Simulation summary

| compound | space group | theory | remark | net magnetization [Bohr magnetons per atom] |
|---|---|---|---|---|
| orthorhombic GaLaO$_3$ | Pnma | DFT-r2SCAN | - | 0.0 |
| Ru$_2$Co$_2$Y$_2$CaSrSi$_4$ | P4mm | DFT-r2SCAN | the magnetic order is undecided | 0.1 |